Simulation summary

We ran DFT (PBEsol) on the (11-20) surface of PtNi3Cu2Al4 in P3m1 (8.0 Å film) and found that its work function Φ is 4.71 eV.

When a (010) slab of HfTiN2 (hafnium titanium nitride) in Pmmn (d_slab = 6.6 Å) is calculated with WC, the work function Φ is 2.34 eV.

When a (010)-oriented Mo2P3As surface in Cm (d_slab = 9.4 Å) is calculated with DFT-LDA, the work function Φ is 4.65 eV.

When the (001) surface of Ti2V3C4 in C2/m (12.7 Å film) is calculated with r2SCAN meta-GGA, the work function Φ is 3.07 eV.

We ran r2SCAN meta-GGA on a (100) slab of Zr2VSi2 (zirconium vanadium silicide) in P4/mbm (d_slab = 9.9 Å) and found that its work function Φ is 3.64 eV.

When a (001) slab of NpB12 (neptunium boride) in Fm-3m (d_slab = 3.7 Å) is calculated with r2SCAN meta-GGA, the work function Φ is 5.91 eV.

We ran DFT (PBEsol) on a (110) slab of Rh2AgSi (rhodium silver silicide) in P4/mmm (d_slab = 4.0 Å) and found that its work function Φ is 4.87 eV.

When an isolated sheet of PdV2Te6 (palladium vanadium telluride) in C2/m (layer count 1) is calculated with r2SCAN+D3(BJ), the work function Φ is 5.03 eV.

When a (110) slab of Zr4TiN5 (zirconium titanium nitride) in I4/m (d_slab = 20.1 Å) is calculated with DFT-LDA, the work function Φ is 2.75 eV.

We ran HSE06 hybrid DFT on a (100)-oriented intermetallic SrIr2In2 surface in I4/mmm (d_slab = 6.7 Å) and found that its work function Φ is 4.08 eV.

When the point defect Ni_Ir in a sheet of IrSF (substituted fraction x = 1/12) is calculated with r2SCAN+rVV10 (remark: doubtful), the work function Φ is 5.33 eV.

When a thin film exposing the (11-20) face of intermetallic Ru2Co2NiAl5 (~8 Å thick, indexed on the ordered crystal's axes, outermost Al replaced by Si) is calculated with HSE06 hybrid DFT (remark: doubtful), the work function Φ is 4.86 eV.

When a (100)-oriented intermetallic Pt2SnBi surface in Pmmn (d_slab = 8.4 Å) is calculated with r2SCAN meta-GGA, the work function Φ is 4.47 eV.

When a (101)-oriented intermetallic Mn2FeAl3 surface in P4/mmm (d_slab = 10.8 Å) is calculated with v2-sregTM, the work function Φ is 4.19 eV.

When a (010)-oriented intermetallic PdCu4 surface in C2/m (d_slab = 7.3 Å) is calculated with DFT-LDA, the work function Φ is 4.96 eV.

We ran vdW-DF-cx on the point defect Bi_Se (site 1 of 2) in a sheet of Zr3S2Se4 (substituted fraction x = 1/12) (remark: doubtful) and found that its work function Φ is 5.26 eV.

We ran DFT-LDA on the point defect As_S in a sheet of ZrS2 (zirconium sulfide) (substituted fraction x = 1/24) (remark: doubtful) and found that its work function Φ is 6.45 eV.

When a (110) film of TiRu2Ni3Al4 (about 8 Å thick, with Pt for the outermost Al) is calculated with DFT-LDA, the work function Φ is 5.39 eV.

When a (101)-oriented intermetallic Hf5Ru4Co surface in P4/mmm (d_slab = 12.5 Å) is calculated with r2SCAN meta-GGA, the work function Φ is 3.58 eV.

When a (0001) film of NbRu3 (about 9 Å thick) is calculated with r2SCAN meta-GGA, the work function Φ is 4.50 eV.

We ran HSE06 hybrid DFT on the (101) surface of Co5Ga4Al in P4/mmm (5.6 Å film) (remark: doubtful) and found that its work function Φ is 3.97 eV.

We ran HSE03 on the (110) surface of W in Pm-3n (4.4 Å film) and found that its work function Φ is 4.59 eV. As measured, W (Im-3m) has a work function of 5.25 eV ((110) face, clean surface before Cs exposure).

When a (10-10)-oriented D019 Ni3Sn surface (d_slab = 4.5 Å) is calculated with DFT (PBEsol), the work function Φ is 4.64 eV.

We ran HISS on a (110)-oriented intermetallic MgPtAgGa surface in F-43m (d_slab = 6.7 Å) and found that its work function Φ is 4.38 eV.